1. Be₂Mg₂Se₃Te (R3m, rhombohedral), -1% strain applied along the [1-100] axis: r2SCAN meta-GGA static ε_r 8.5
2. ScAgCuGa (F-43m): SevenNet-l3i5 (machine-learned potential) incompressibility 97 GPa
3. ScTlSnBr₆ (P312, trigonal), +1.5% strain applied along the [1-100] axis: SCAN0 computed minimum direct energy gap 4.595 eV
4. WC-type WN, (10-10) in-plane biaxial strain of +1%: DFT-LDA electronic density of states near the Fermi level (within about 0.2 eV) 0.491 states/eV per atom, average Fermi velocity 7.370 10⁵ m/s, ΔE vs. the undeformed cell 5.369 meV per atom, average in-plane stress (tensile positive) 8.580 GPa
5. Hf₂Mo (Cmcm, orthorhombic), +1% strain applied along the [010] axis: r2SCAN meta-GGA (remark: without LO-TO splitting) maximum zone-center phonon frequency (no LO-TO splitting) 190 1/cm
6. Sr₂IrH₅ (I4mm, tetragonal), +3.6% strain applied along the [001] axis: evGW@r2SCAN computed minimum direct energy gap 1.982 eV
7. Cu₂CdSnS₂TeSe (P1, triclinic): MACE-MPA-0 (machine-learned potential) atomic volume 24.8 Å³ per atom
8. TaW₃Mo₄ (Pmmm, orthorhombic): HSE12s electronic density of states near the Fermi level (within about 0.2 eV) 0.432 states/eV per atom, Hill shear modulus 151.8 GPa, Young's modulus (Voigt–Reuss–Hill average) 390.0 GPa, Poisson's ratio ν_H in the Hill approximation 0.284, longitudinal wave velocity of the polycrystalline aggregate 5.856 km/s, transverse elastic wave velocity in the polycrystal 3.215 km/s